Simulation summary

Within TASK, B2AsSb (P-4m2) is found to have a calculated E_gap of 1.13 eV.
Within DD-r²SCANH, Br2Li4O (I4/mmm, No. 139) is found to have a calculated E_gap of 7.71 eV.
Within r²SCANh, Br5IInNa2Sb (P1, No. 1) is found to have a calculated E_gap of 2.40 eV.
indium gallium phosphide (In2GaP3) (P3m1, No. 156) was studied in DD-RSH-CAM, where its calculated E_gap equals 1.27 eV.
titanium vanadium antimonide (TiV2Sb) (Ama2, No. 40) (lattice parameters set to TiNb2Sb values) was studied in hybrid DFT (HSE06), where its calculated E_gap equals 0.00 eV.
B19 VPt (Pmma) (+1.5% uniaxial strain along [001]) was studied in v2-sregTM, where its calculated E_gap equals 0.00 eV.
Pb2CdS3 (Immm) (+1.5% biaxial strain in the (001) plane) was studied in DD-RSH-CAM, where its calculated E_gap equals 1.17 eV.
Within DFT-PBEsol, PbSnSSe (R-3m) (-1% biaxial strain in the (0001) plane) is found to have a calculated E_gap of 0.00 eV.
Ag2CdPbS2Se2 (Fmm2) (+1.2% shear strain between [100] and [010]) was studied in DFT (r2SCAN), where its calculated E_gap equals 0.00 eV.
Within r²SCANh, magnesium metavanadate (C2/m, No. 12) is found to have a calculated E_gap of 3.95 eV.
Within HISS+SOC, In2Ga3P5 (I-4m2) (on the lattice of In2Ga3As5) is found to have a calculated E_gap of 1.49 eV. When Ga0.6In0.4P (alloy, F-43m) is measured, the optical gap is 1.85 eV (approximate, 3.5-4 nm film made by ion implantation on GaP(111), optical absorption).
Within PBEsol+DMFT, RhPdAg4 intermetallic (Pmmm, No. 47) is found to have a calculated E_gap of 0.00 eV.
Within hybrid DFT (HSE06), magnesium zinc oxide (Mg5ZnO6) (P-6m2, No. 187) (pressure: 8 GPa) is found to have a calculated E_gap of 4.63 eV.
Within B3PW91, Ca2GeS3 (P-3m1, No. 164) (lattice parameters set to Ca2SnS3 values) is found to have a calculated E_gap of 3.05 eV.
Within hybrid DFT (HSE06), Cd2S4Si (I-42m, No. 121) (+2% strain applied along the [100] axis) is found to have a calculated E_gap of 3.14 eV.
Within r²SCAN50, cesium cadmium sulfide (Cs2CdS2) (Ibam, No. 72) (ε_biax = +1.6% in the (010) plane) is found to have a calculated E_gap of 5.58 eV.
Within DD-r²SCANH, CdMg2STe2 (C222, No. 21) is found to have a calculated E_gap of 1.89 eV.
L12 Ir3Ta (pressure: 4 GPa) was studied in hybrid DFT (HSE06), where its calculated E_gap equals 0.00 eV.
Within PBE0, Hf2S6Si (P-31m, No. 162) is found to have a calculated E_gap of 1.85 eV.
Within LMBJ, Cd2Zn6S5Se3 (P3m1) is found to have a calculated E_gap of 2.27 eV.
Ga3AlP2As2 (P3m1) (+0.8% uniaxial strain along [1-100]) was studied in hybrid DFT (HSE06), where its calculated E_gap equals 1.78 eV.
Within DFT (LDA), B2NP (P-4m2, No. 115) (pressure: 2 GPa) is found to have a calculated E_gap of 1.12 eV.
calcium ruthenium antimonide (CaRu2Sb2) (I4/mmm, No. 139) (lattice parameters set to LaRu2Sb2 values) was studied in hybrid DFT (HSE06), where its calculated E_gap equals 0.00 eV.
Within hybrid DFT (HSE06), strontium platinum iodide (Sr2PtI) (P21/m, No. 11) is found to have a calculated E_gap of 0.00 eV.
lithium lanthanum bismuth telluride (Li2LaBiTe4) (P2/m, No. 10) was studied in DFT (r2SCAN), where its calculated E_gap equals 1.44 eV.
Within hybrid DFT (HSE06), Al2SSe2 (Cc, No. 9) (+2% biaxial strain parallel to (010), zero out-of-plane strain) is found to have a calculated E_gap of 3.40 eV.
Within LAK, ScZrRuFe intermetallic (F-43m, No. 216) (ε_biax = -2.25% in the (001) plane) is found to have a calculated E_gap of 0.00 eV.
BeZn2Se3 (P3m1) was studied in sX-LDA, where its calculated E_gap equals 2.86 eV.
Within GW (G0W0@HSE06), potassium gold bromide (K5AuBr4) (C2/m, No. 12) (lattice parameters set to K5AuCl4 values) is found to have a calculated E_gap of 5.90 eV.
Within hybrid DFT (HSE06), ordered Ba0.5Sr0.5Ag2S2 (C2/m, No. 12) is found to have a calculated E_gap of 1.84 eV.
Within hybrid DFT (HSE06), BiIn2LaS2Te2 (P2/m, No. 10) is found to have a calculated E_gap of 0.49 eV.
Cs2O (Fm-3m) was studied in DFT (LDA), where its calculated E_gap equals 1.80 eV. When Cs2O (R-3m) is measured, the band gap is 2.0 eV (approximate).